DFT results

formula; symmetry; case; functional; remark; result
BaAg3Ga; I4mm, No. 107; -; PET-OMAD-S (machine-learned potential); -; "single-crystal elastic constant C44 18.86 GPa; highest Γ-point phonon frequency of the simulation cell 174.2 cm⁻¹; Voigt-Reuss-Hill Poisson ratio ν_VRH 0.381; polycrystalline longitudinal sound velocity 3.147 km s⁻¹; vt (polycrystal) 1.382 km s⁻¹; Debye temperature from elastic wave velocities 163.0 K"
hexagonal MnCoGe; P6_3/mmc, No. 194; [11-20] axis strained by +3%, remaining dimensions unchanged; r²SCAN; without LO-TO splitting; ω_max(Γ) 295 cm⁻¹
Ti3AlCo4; Im-3m, No. 229; -; PBEsol+DMFT; -; calculated energy band gap 0.00 eV
Ga4B2As3Sb3; P3m1, No. 156; biaxially strained by +1% in the (0001) plane; PBEsol; -; V/N 22.7 A^3/atom
CaCu2Al; R-3m, No. 166; -; PET-OMAD-S (machine-learned potential); -; "single-crystal elastic constant C44 14.57 GPa; Voigt-Reuss-Hill Poisson ratio ν_VRH 0.269; polycrystalline longitudinal sound velocity 4.712 km s⁻¹; vt (polycrystal) 2.651 km s⁻¹; Debye temperature from elastic wave velocities 329.9 K"
Cu2InGaS4; I-42m, No. 121; -; HSE06; -; calculated lowest direct bandgap 1.430 eV
NiPtTe10; C2/m; -; SOGGA; -; formation enthalpy -0.15 eV per atom
LiNaNb2Se6; Pmm2; -; vdW-DF3-opt2; -; average DOS within approximately ±0.2 eV of the Fermi level 0.169 states/eV per atom
PdAuSn; F-43m, No. 216; -; SevenNet-0 (machine-learned potential); doubtful: the cell is unstable against strain in DFT; "single-crystal elastic constant C11 61.71 GPa; single-crystal elastic constant C12 94.33 GPa; single-crystal elastic constant C44 -26.74 GPa"
MgZnSn2As4; Pc, No. 7; -; PBEsol; -; Debye temperature from elastic wave velocities 252.8 K
YPt4CuGa2; P4/mmm, No. 123; -; PBEsol; -; "average DOS within approximately ±0.2 eV of the Fermi level 0.377 states/eV per atom; Voigt–Reuss–Hill shear modulus 56.97 GPa; aggregate Young's modulus Y (VRH) 154.6 GPa; single-crystal elastic constant C11 235.8 GPa; single-crystal elastic constant C12 156.3 GPa; single-crystal elastic constant C13 145.1 GPa"
double perovskite Ca2LaTaO6; -; -; PBEsol; without LO-TO splitting; ω_max(Γ) 752 cm⁻¹